First-principles data

Compound & Symmetry & System & Theory & Remark & Result \\
\hline
InGaZnO4 (R3m) with Br on 6.25% of the O sites (3.1×10²¹ cm⁻³) & - & crystal with Ga and Zn in separate layers, periodic array of neutral dopants, site beside 1 Ga and 3 Zn, at the undoped r2SCAN lattice, site symmetry 3m, no spin-orbit coupling & HSE06 on r²SCAN geometries & not checked against measurements; the structure may be peculiar to so small a cell; the Fermi level is uncertain & E_F relative to the CB edge 1.871 eV \\
monoclinic Ga2O3 & - & Ge–Zn complex (Ge_Ga–Zn_Ga), charge +1, spin 1/2, on the Ga site with 4 O at a mean 1.84 Å and the Ga site with 4 O at a mean 1.84 Å, about C1 symmetry, nucleus: Ga with 6 O at 1.93 to 2.07 Å, 2.03 Å from the atom with the most spin & DD-PBE0 on HSE06 geometries & the sign means little, as η is near 1 & nuclear quadrupole coupling constant (NQCC) of gallium-69 11.2 MHz \\
reaction of SiH(CH3)3 with CH3CH2OH to form Si(CH3)3(OCH2CH3) and H2 in the gas phase & - & - & ωB97X-D3(BJ) & - & singlet TS entropy relative to isolated reactants (T = 298 K, p = 1 bar) -161.9 J/(mol K); ZPE correction to the singlet barrier height measured from the isolated reactants -6.0 kJ/mol \\
aqueous-phase scission of the tungsten–oxygen bond in WO2(OH)-OWO2OH (a molecular model for WO3) by HF & - & 1 extra explicit water, etchant concentration 1 mol dm⁻³, route on which the metal binds the new group first & r²SCAN-D4/SMD//B3LYP-D4 & this method missed its lab check; the vibrations don't confirm a saddle; includes the metal's uptake of water; the metal may hold too few waters; forms with a further bridge, which can be much lower, were left out & G(TS2) − G(separated reactants) for the W–O bond-breaking step at 25 °C 8.2 kJ/mol \\
bare monoclinic-phase HfO2 (001) substrate & - & Ge atom (in GeH3; bonded to 3 H, and to O of the surface) of reacted GeH4 (split into GeH3 (on O) and H (on Hf)), adsorbed at a surface density of 0.95 × 10¹⁴ per cm² & r²SCAN ΔSCF on r²SCAN+rVV10 geometries & not checked against measurements; the surface is metastable, as it has a lower form; a 3p hole stands in for the 3d one; other products may be lower & ΔE_B(Ge 3d5/2) relative to Ge bound to 4 H in GeH4(g) -0.23 eV; initial-state term of ΔE_B(Ge 3d5/2) relative to Ge attached to 4 H in GeH4 gas 1.27 eV; screening contribution to the Ge 3d5/2 binding energy shift with respect to Ge bound to 4 H atoms in gaseous GeH4 -1.50 eV \\
bare (101) surface of anatase TiO2 & - & surface Ti atom (bonded to 5 O, and to N of the adsorbate; 0.7 Å below the adsorbate-free surface's top heavy atom; one of 2 alike) beside intact adsorbed SiH(NMe2)3, adsorbed at a surface density of 0.86 × 10¹⁴ per cm² & PBEsol ΔSCF on r²SCAN+rVV10 geometries & its lab check passed, but had no case like this; at best metastable, as a reacted form is lower; less sure, as electrons probably drifted into a level that the hole pulls down; less sure for a transition metal in a compound & XPS chemical shift of Ti 2p3/2 from the substrate component -0.10 eV \\
*N2H4 → *NH2NH + *H on Mo(321) predosed with iodine to 6.3 atoms nm⁻² & - & in-plane cell area 1.11 nm² & RPBE//rev-vdW-DF2 & the barrier may be too high, as the path starts above the reactants' lowest state & activation energy from the adsorbed reactant 0.82 eV; E_a,rev (from separately adsorbed products) 1.37 eV; E_TS(covered) − E_TS(clean), both relative to the gas phase 0.68 eV \\
intermediate 3 for the HF-mediated scission of the Si–N bond in Si(NH2)2(OH)–NHSiH3 (model cluster for SiNₓ) in water & - & 2 further explicit waters, etchant at 1 mol/L, associative path; at this point: adduct & B3LYP-D4/C-PCM & - & interatomic distance r(Si-N) for the bond to the departing group 1.729 Å \\
monoclinic ZrO2 & P21/c & Au on Zr's site, charge +2, spin 1/2, about C1 symmetry, nucleus: O with 3 Zr at 2.17 to 2.24 Å, with the most spin & HSE06 & - & principal component of A(¹⁷O) with the smallest absolute value 73.5 MHz; intermediate-magnitude principal value of the ¹⁷O hyperfine tensor 74.1 MHz; oxygen-17 hyperfine interaction tensor eigenvalue farthest from zero -293 MHz; core-polarisation term of the isotropic ¹⁷O HFCC 105 MHz \\
BN & F-43m & interstitial H, charge -1 & PBEsol (partly with r²SCAN force constants) + T-matrix & not checked against measurements; the defect's scattering is probably a little low; a charged defect's resonance can depend on the cell's size & lowest phonon scattering resonance frequency (sharp or broad) from phase-shift analysis 8.3 THz \\
Si(100)-(2×1), with one H on each dimer atom, after adding 5.1 HF per nm² & - & one impact of a neutral 25 eV Ar atom, normally incident, aimed 1.55 Å from F at height 0.4 Å and 1.44 Å from Si at depth 0.5 Å, substrate temperature 0 K, depths relative to the highest substrate atom, negative above it & r²SCAN molecular dynamics & one trajectory, not a mean & increase in potential energy at t = 1.2 fs -0.02 eV; increase in potential energy at t = 7.1 fs 0.11 eV; increase in potential energy at t = 13 fs 1.08 eV; increase in potential energy at t = 19 fs 3.62 eV; increase in potential energy at t = 21.5 fs 4.23 eV; increase in potential energy at t = 25.4 fs 4.21 eV \\
alpha-Al2O3 & - & C–Ca complex (C_O–Ca_Al), most stable geometry for each charge state & HSE06 & the pair may not be bound; the supercell may bias an open shell's anisotropy; not checked against measurements & thermodynamic transition level ε(-1/-2) relative to the valence band maximum at a hydrostatic volumetric strain of -1.5% 4.775 eV; thermodynamic transition level ε(-1/-2) relative to the valence band maximum at a hydrostatic volumetric strain of +1.5% 4.643 eV; (-1/-2) charge transition level above the VBM at -2% biaxial strain in the (001) plane 4.854 eV; (-1/-2) charge transition level above the VBM at +2% biaxial strain in the (001) plane 4.355 eV; CTL (-1/-2) from the valence band edge at -1% strain, [100] uniaxial loading, most favourable orientation 4.753 eV; CTL (-1/-2) from the valence band edge at +1% strain, [100] uniaxial loading, most favourable orientation 4.670 eV \\
O_i in the interfacial region of Al2O3 on Si(001) & - & 0.7 Å into the Si from interface 2, the lower (001) face of Si against Al2O3, bonded to 2 Si at charge 0 & HSE06 & one site in one model; shallow levels aren't counted & stable charge q for E_V ≤ E_F ≤ E_C of Si 0.00 e \\
Ga-Zn-O in the amorphous phase (Ga:Zn at. ratio 1:1) & - & Ga atom (neighbours O at 1.79, 1.84, 1.85 and 1.90 Å; nearest metal Ga at 3.08 Å; 2.46 Å from the defect) at interstitial H (charge +1; as a hydroxyl; nearest metals Ga at 2.4 Å, Ga at 2.5 Å, Zn at 2.8 Å, Zn at 2.8 Å and Ga at 3.0 Å) & LAK ΔSCF on r²SCAN geometries & not checked against measurements; a learned potential made the glass; without the cell's charged background, about 0.2 eV higher per unit of positive charge & Ga 2p chemical shift in binding energy, referenced to the average of all Ga sites in the defect-free film 0.26 eV \\
layered hexagonal (held flat) AlN with O on 6.25% of the anion sites and compensating vacancies on 2.08% of the cation sites & - & clamped to the wurtzite phase's (0001) plane at -1% biaxial strain, Al47N45O3 cell & PBEsol & the same calculation in HSE06 missed its lab check & calculated bandgap (counting any defect levels) 3.60 eV \\
Al2SbAs & P-4m2, #115 & substitutional S on the As site, atomically ordered alloy & r²SCAN+rVV10 with HSE06 band edges & a further charge may be stable; this method missed its lab check & q_max (stable charge states) 1 e; q_min (lowest stable charge state) 0.00 e \\
third transition state in the aqueous cleavage of the Si-O bond of Si(OH)3-OHf(OH)3 (a cluster model of a silicate of Hf) by H3PO4 & - & 3 further explicit waters, etchant at 1 mol/L, associative path; at this point: H transfer & ωB97M-V/SMD//B3LYP-D4 & - & WBI of the Si–O bond to the leaving group 0.61; IAO charge on the central Si atom 1.88 e; intrinsic atomic orbital (IAO) charge of the departing oxygen -0.85 e \\
aqueous [Sn(HPO4)(OH)(H2O)]⁻ ion & - & distorted trigonal pyramidal, singlet, ligand bound by 1 phosphoryl O, protonated at phosphoryl O; ligand, in any protonation state: phosphate & ωB97M-V/SMD//B3LYP-D4 with no outer waters & - & WBO(Sn–O, ligand phosphoryl) 0.52; Wiberg bond order of the Sn–hydroxide bond 0.60; Wiberg index of the tin–water bond 0.33 \\
O/Ir(111) at θ = 1/4 ML, fcc hollow sites, (2×2) & - & band of the skeletal bend at C bonded to three C and Pt (mixed with the Pt-C stretch of CH bonded to two C, Ir and Pt; the lower in wavenumber of 2 such; one mode per cell) at the reacting site after the step Pt(MeCp)Me3 → C9H15Pt* + H* (Pt(MeCp)Me3 dissociates at a C-H bond of the ring's methyl), in-plane cell area of 1.0 nm² & PBEsol & such values missed their lab check in r2SCAN+rVV10; the product may have lower forms & harmonic normal-mode frequency 372 cm⁻¹ \\
hydroxylated hexagonal La2O3(0001) with a surface OH concentration of 10.0 × 10¹⁴ cm⁻² & - & Zr atom (in C6H17N2OZr; bonded to 2 N and O, and to 2 O of the surface) of the adsorbed product of the step O-Zr(NEtMe)3* + H2O → O-Zr(NEtMe)2(OH)* + HNEtMe (earlier: Zr(NEtMe)4 binds at O-H and loses NEtMe as HNEtMe), adsorbed at a surface density of 0.83 × 10¹⁴ per cm² & r²SCAN+rVV10 & one of several forms of this termination; the surface is metastable, as it has a lower form; the product may have lower forms & length of the shortest zirconium–nitrogen bond 2.11 Å; d_max(Zr–N) 2.15 Å; r(Zr-O) 2.12 Å; shortest Zr–O_surf bond distance 1.91 Å; distance from Zr to the farthest surface O atom bonded to it 2.19 Å; perpendicular height above the outermost heavy atom of the adsorbate-free substrate 1.3 Å \\
zinc-blende GaP & F-43m & Sn on P's site, in its lowest form at each charge & DD-r²SCAN & the spin is unsure; not checked against measurements & lowest principal value of the defect elastic dipole, q = +1, Fermi energy at the valence-band maximum (expansion positive) 7.0 eV; intermediate principal double-force moment of the defect (elastic dipole, positive = expansive), charge +1, Fermi level at the top of the valence band 7.0 eV; largest elastic dipole eigenvalue at charge +1, Fermi energy at the valence-band maximum (positive if the lattice expands) 13.9 eV \\
clean AlN(10-10) surface & - & surface N atom (bonded to 3 Al, and to Ta of the adsorbate; 0.1 Å above the adsorbate-free surface's top heavy atom) beside reacted TaCl5 (split into Cl4Ta (on Al and N) and Cl (on Al)), adsorbed at a surface density of 1.08 × 10¹⁴ per cm² & HSE06 ΔSCF on r²SCAN+rVV10 geometries & its lab check passed, but had no case like this; other products may be lower & binding energy E_b of the nitrogen 1s level with respect to the vacuum level of the surface without adsorbates (calibrated to one measured line) 401.65 eV; XPS chemical shift of N 1s from the substrate component 0.53 eV \\
p(2×2) asymmetric-dimer phase of bare Ge(100) & - & band of the scissor of CH2 bonded to C and N (mixed with the antisymmetric deformation of CH3 bonded to N; antisymmetric deformation of CH3 bonded to C; 4 modes per cell) at the reacting site after the step Hf(NEtMe)4 → Hf(NEtMe)3* + NEtMe*, in-plane cell area of 1.3 nm² & PBEsol & not checked against measurements; another conformer than in r2SCAN+rVV10; the product may have lower forms & infrared intensity per cell for polarization perpendicular to the surface 5.2 km/mol \\
RuTi & Pm-3m & interstitial N, most stable site, N next to 2 Ru and 4 Ti & r²SCAN & - & Bader charge on N -1.53 e; Bader atomic volume of nitrogen 8.8 Å³ \\
Pca2₁ Hf0.5Zr0.5O2 with 3.12% Be on cation sites, compensated by vacancies on 1.56% of O sites & - & polar-phase (001) in-plane lattice, ε_∥ = +2%, this phase in its lowest-energy epitaxial orientation, single quasirandom Zr16Hf15BeO63 supercell & LDA & not checked against measurements & energy relative to the polar orthorhombic Pca2_1 film -14.6 meV per formula unit \\
clean TiN(100) surface & - & C atom (in C4H10O3P; bonded to 3 H and C) of reacted BuPO3H2 (split into C4H10O3P (on Ti) and H (on Ti)), adsorbed at a surface density of 0.56 × 10¹⁴ per cm² & r²SCAN ΔSCF on r²SCAN+rVV10 geometries & not checked against measurements; other products may be lower & initial-state part of the C 1s shift (relative to C bonded to 3 H and C in gaseous BuPO3H2, after adding the adsorbate-free surface's work function) -0.68 eV \\
TiSi2 & Fddd, #70 & Sb randomly substituted for Si, defect-to-lattice-site ratio 2.9:100, corresponding to 4% of the silicon positions & PBEsol & - & typical Sb–Sb NN distance 4.88 Å; typical distance d(Sb–Ti) to the closest Ti atom 2.62 Å; typical distance d(Sb–Si) to the closest Si atom 2.66 Å; typical Ti–Ti NN distance 3.17 Å; typical distance d(Ti–Si) to the closest Si atom 2.53 Å; typical Si–Si NN distance 2.52 Å \\
antipolar orthorhombic Pbca HfO2 with an yttrium cation fraction of 6.25% and a compensating oxygen-vacancy concentration of 1.56% of O sites & - & polar-phase (001) in-plane lattice, ε_∥ = -1%, this phase in its lowest-energy epitaxial orientation, single quasirandom Hf30Y2O63 supercell & r²SCAN+rVV10 & - & Q_Bader(Y), mean 2.25 e; Q_Bader(Hf), mean 2.72 e; Q_Bader(O), mean -1.37 e \\
zinc blende AlN with C on 2.08% of the anion sites and O on 2.08% of the anion sites & - & σ = 0, Al48CN46O supercell & HSE06 on r²SCAN+rVV10 geometries & not checked against measurements & energy relative to the wurtzite phase 54.5 meV per formula unit \\
H2SO5(aq) oxidation of the Si–C bond of the SiC or SiCO cluster model Si(OH)F2–CH2SiH3 & - & 3 additional explicit water molecules, 1 M preassociated etchant, stepwise oxidation & ωB97M-V/C-PCM//B3LYP-D4 & this method missed its lab check; probably too high, as this functional overestimates saddles with a long O-O bond & largest free energy barrier at 25 °C measured from the reactants or any preceding minimum 131.8 kJ/mol; log10 of the pseudo-first-order Eyring rate constant per bond in s⁻¹ at 25 °C and 1 mol/L preassociated etchant -10.3 \\
lutetium-doped HfO2, monoclinic P21/c polymorph, 6.25% cation-site substitution, 1.56% of O sites vacant as compensation & - & polar-phase (111) in-plane lattice, ε_∥ = 0%, this phase in its lowest-energy epitaxial orientation, single quasirandom Hf30Lu2O63 supercell & r²SCAN+rVV10 & the monoclinic phase is strongly distorted & crystallographic density 9.937 g cm⁻³; effective polar phonon frequency 252 cm⁻¹ \\
CH3OH* → CH2OH* + H* on Ru(0001) precovered with 2.9 PF3/nm² & - & in-plane cell area 1.02 nm² & harmonic transition-state theory on rev-vdW-DF2 & this method missed its lab check on clean surfaces' barriers; any barrier to entering the layer is left out & common logarithm of the reaction probability per surface collision from the gas phase at 300 °C, layer blocking not included -1.4 \\